HCOOH_ad on the iridium (211) facet already bearing Cp ligands at a surface density of 1.6 nm⁻², 1.82 nm² cell | optB88-vdW//rev-vdW-DF2 (remark: the same calculation in rev-vdW-DF2 missed its lab check on clean surfaces) | adsorption energy (negative if bound) -1.08 eV
Sn(NMe2)4 adsorbed on α-cristobalite SiO2(101) with 4.9 F per nm², coverage 0.61 per nm², intact | rev-vdW-DF2//r2SCAN+rVV10 (remark: not checked against measurements) | adsorption energy (negative if bound) -0.67 eV
TaI5 adsorbed on the N(CH3)2-precovered Si-terminated TaSi2(10-12) surface (3.9 N(CH3)2/nm²), 1.53 nm² cell | RPBE//rev-vdW-DF2 (remark: the same calculation in rev-vdW-DF2 missed its lab check on clean surfaces; an adsorbed state may be short-lived; it may split as it lands) | adsorption energy (negative if bound) 0.06 eV
Ti(OiPr)4 adsorbed on bare Pt(111), coverage 0.60 per nm², intact | rev-vdW-DF2 (remark: the same calculation in r2SCAN+rVV10 missed its lab check) | adsorption energy (negative if bound) -1.88 eV
ZrCl4 adsorbed on fluorinated α-Al2O3(1-102), with 8.2 terminal F and 8.2 bridging F per nm², coverage 0.82 per nm², intact | ωB97M-V//r2SCAN+rVV10 (remark: not checked against measurements; partly dissociated, with a bond stretched by over 18%; the surface is metastable, as it has a lower form; a bond of the surface opens) | adsorption energy (negative if bound) -1.98 eV
MoO2(acac)2 on Mo(110) with 9.1 O/nm² preadsorbed, 1.75 nm² cell, acac: acetylacetonate | optB88-vdW//rev-vdW-DF2 (remark: the same calculation in rev-vdW-DF2 missed its lab check on clean surfaces) | adsorption energy (negative if bound) -5.05 eV
triethylaluminum adsorbed on the bare copper (100) surface, coverage 0.99 per nm², intact | vdW-DF2 (remark: the same calculation in r2SCAN+rVV10 missed its lab check; counts from the monomer, though the vapour can be largely dimers) | adsorption energy (negative if bound) -0.69 eV
β-phase Si3N4(10-10) with 4.5 NH2 and 4.5 NH per square nanometre and O2 adsorbed on it, coverage 0.76 per nm², intact | rev-vdW-DF2//r2SCAN+rVV10 (remark: not checked against measurements; at best metastable, as a reacted form is lower in r2SCAN+rVV10) | adsorption energy (negative if bound) -0.14 eV
Zr(NEtMe)4 adsorbed on hydroxylated bixbyite In2O3(111), with 3.4 bridging OH per nm², coverage 0.56 per nm², intact | RPBE-D3//r2SCAN+rVV10 (remark: not checked against measurements; at best metastable, as a reacted form is lower in r2SCAN+rVV10; a bond of the surface opens) | adsorption energy (negative if bound) -1.44 eV
adsorbed MoCl5 on θ-phase TaN(0001) with every next-layer N site taken by NH, coverage 1.12 per nm², intact | r2SCAN+rVV10 (remark: not checked against measurements; the program warned about an electronic state; an idealized termination) | adsorption energy (negative if bound) -2.09 eV
atomic I on Co/Si-terminated CoSi(100) precovered with 1.9 cyclopentadienyl (Cp) groups per nm², 1.56 nm² cell | optB88-vdW//rev-vdW-DF2 (remark: the same calculation in rev-vdW-DF2 missed its lab check on clean surfaces) | adsorption energy (negative if bound) -2.82 eV
TiI4 adsorbed on Al-terminated Al3Ti(110) precovered with 7.1 CH3 per nm², 1.4 nm² cell | optB88-vdW//rev-vdW-DF2 (remark: the same calculation in rev-vdW-DF2 missed its lab check on clean surfaces; the layer has a lower arrangement that the search missed; the search may have missed a lower arrangement of the layer; the layer is metastable) | adsorption energy (negative if bound) -0.62 eV
SiCl3I adsorbed on Mo/Si-terminated tetragonal MoSi2(110) | RPBE//rev-vdW-DF2 (remark: the same calculation in rev-vdW-DF2 missed its lab check) | adsorption energy (negative if bound) -0.76 eV | formation energy (against HCl(g), SiH4(g), HI(g) and H2(g)) -3.37 eV
SiMe4 adsorbed on chlorinated rutile TiO2(110), with 2.6 terminal Cl and 2.6 bridging Cl per nm², coverage 0.87 per nm², intact | ωB97M-V//r2SCAN+rVV10 (remark: not checked against measurements; depends on the slab's thickness; at best metastable, as a reacted form is lower in r2SCAN+rVV10) | adsorption energy (negative if bound) -0.71 eV
SiH3Cl on Si-terminated tetragonal WSi2(112) with 9.6 CO nm⁻² preadsorbed, 1.24 nm² cell | r2SCAN+rVV10//rev-vdW-DF2 (remark: the same calculation in rev-vdW-DF2 missed its lab check on clean surfaces; the surface itself rearranges; the layer rearranges into a lower form than its reference; an adsorbed state may be short-lived; the layer has a lower arrangement that the search missed; the search may have missed a lower arrangement of the layer; may include a further rebuilding of the surface; the layer is metastable) | adsorption energy (negative if bound) -0.40 eV | change in adsorption energy from the clean surface (positive if weaker) -0.05 eV
Al(N(CH3)2)3 adsorbed on Al/Ni-terminated NiAl(110) precovered with 8.5 CO per nm², 1.64 nm² cell | optB88-vdW//rev-vdW-DF2 (remark: the same calculation in rev-vdW-DF2 missed its lab check on clean surfaces) | adsorption energy (negative if bound) -0.94 eV